GGA-PBEsol run on cubic ZnCuAgAu (No. 216) finished: bulk elastic modulus = 144 GPa
PBEsol+DMFT run on trigonal MoW2Ta3 (No. 156) finished: calculated electronic band gap = 0.0 eV
GGA-PBEsol run on tetragonal Ga2Sr3O6 (No. 139) finished: m_h* (harmonic average over directions) = 1.074 m₀, Hill shear modulus = 56.98 GPa, Young's modulus E in the Hill approximation = 148.0 GPa, elastic modulus C11 = 179.1 GPa, elastic modulus C12 = 136.5 GPa
rSCAN run on K2Li2PbO4 (C2/m) finished: m_h* (harmonic average over directions) = 2.872 m₀
r²SCAN run on trigonal MgRaPH (No. 156) finished: m_h* (harmonic average over directions) = 0.848 m₀
GGA-PBEsol run on monoclinic Ni5CoRu4 (No. 10) finished: D_calc = 10.61 g/cm^3, average nearest-neighbour interatomic distance = 2.498 Å, lattice parameter along the a axis = 4.486 Å, unit-cell edge length b = 2.583 Å, lattice constant c = 10.33 Å, angle β between the conventional lattice vectors a and c = 98.42 deg
AM05 run on ZrNi5 (Cmmm), +1.6% uniaxial strain along [010] finished: near-Fermi-level density of states (DOS, window half-width ≈ 0.2 eV) = 0.999 states/eV per atom, elastic strain energy = 1.346 meV per atom, uniaxial stress (tension positive) = 2.107 GPa
GW (G0W0 from r2SCAN) run on Mg3ZnO4 (Pm-3m), -3% uniaxial strain along [111] finished: calculated E_g^dir = 5.981 eV
HSE06 run on rhombohedral SrAg4Sb2 (No. 166) finished: near-Fermi-level density of states (DOS, window half-width ≈ 0.2 eV) = 0.097 states/eV per atom
r²SCAN run on K2CaZnSTe2 (Cm) finished: m_e* = 0.29 m₀
r²SCAN run on tetragonal Al4PAs2Sb (No. 111) finished: D_calc = 3.582 g/cm^3, average nearest-neighbour interatomic distance = 2.456 Å, lattice parameter along the a axis = 5.754 Å, lattice constant c = 5.749 Å, mean distance d_avg of the 4 nearest atoms from the Al site = 2.492 Å
r²SCAN run on V3W (Cmcm) finished: resistivity ρ at 300 K = 20 μΩ·cm